DFT results

formula & symmetry & system & theory & result \\
\hline
Se2S & C2 & - & TASK & calculated Eg,dir^TASK − Eg,fund^TASK 0.22 eV \\
Pt₃B₂ & R-3c & spin-orbit: if heavy & Eliashberg theory (on r²SCAN's linear response, with PBEsol's spin-orbit correction) & isotropic Migdal–Eliashberg critical temperature 0.0 K; anisotropic Migdal–Eliashberg critical temperature Tc (r²SCAN, SOC-corrected where applicable) 0.0 K; EPC constant λ 0.23; logarithmic average phonon frequency ω_log in r2SCAN, including any spin-orbit correction 15.2 meV; γ (r2SCAN, with SOC correction if any) 1.92 mJ/(mol K²); λ × mean-squared phonon energy from r2SCAN (SOC correction included, if any) 193 meV² \\
Be₂AlF₇ & P312 & - & DFT-r2SCAN & net spin moment 0.00 μ_B/atom \\
Na₄Bi₃ & I4/mmm & - & vdW-DF3-opt2 & net spin moment 0.00 μ_B/atom \\
Li₃Zr₃TiNi₄In₃Pb & Cm & temperature: 300, bands: hse06, carriers: holes, doping: 19 & r²SCAN's bands fitted to HSE06's (with spin-orbit coupling) & band gap used in the calculation (HSE06 with spin-orbit coupling) 0.65 eV \\
ZnAl₂SiAs₄ & I-42m & temperature: 300 & Boltzmann equation in PET-MAD, on a structure that the potential relaxed and DFT didn't & orientationally averaged κph at T = 300 K from the BTE with MLIP force constants 32.54 W/m·K; κph at 300 K along the most thermally conductive direction, from the BTE using a machine learning potential (MLP) 33.01 W/m·K; lowest directional lattice thermal conductivity at 300 K from the Boltzmann transport equation with a machine-learning interatomic potential 31.62 W/m·K; max/min LTC anisotropy at 300 K (MLIP-BTE) 1.04; average lattice thermal conductivity without isotope scattering at 300 K from the Boltzmann transport equation with a machine-learned interatomic potential 33.84 W/m·K; MLIP-BTE average phonon linewidth normalized by frequency at 300 K 0.40 % \\
Bi₃CdGe₃As₅O₂₄ & P3 & temperature: 300 & DFT-HSE06 & c-axis κl at T = 300 K obtained by solving the BTE at the HSE06 level 2.58 W/m·K \\
Sc₅N₄F & I4/m & - & DFT-r2SCAN & difference in %R between polarizations (λ = 555 nm) 7 points \\